Q: What does PBEsol+DMFT give for D022-Mn₃Ga (space group I4/mmm, tetragonal) (remark: not the ground state)?
A: The largest lasting moment of a d shell in the paramagnet is 2.734 μB and the largest instantaneous moment of a d shell is 3.137 μB.

Task: estimate the PBEsol+DMFT result for ReFeCoGe (space group F4̄3m, cubic).
Answer: largest lasting moment of a d shell in the paramagnet 1.366 μB and largest instantaneous moment of a d shell 2.048 μB